DFT (PBEsol) predicts that LuSSb (space group I4/mmm, #139) has an elastic stiffness coefficient c33 of 168.0 GPa, an elastic stiffness coefficient c44 of 32.55 GPa, a ν_H of 0.290, a polycrystalline longitudinal elastic wave velocity v_l of 4.069 km/s, a transverse sound velocity v_t of the polycrystalline aggregate of 2.214 km/s and a Debye temperature (elastic) of 261.4 K.
LAK predicts that LuB2C2 (space group I4/mcm) has an E_f of -0.44 eV atom⁻¹.
MS-PBEl predicts that Zr2N2Te (space group P63/mmc) (+2% biaxial strain in the (0001) plane) has a volume of 17.2 Å³ per atom.
PET-OMAD-S (machine-learned potential) predicts that ordered Cs1.5Rb0.5NaSb (space group P3m1, #156) has a volume of 42.7 Å³ per atom.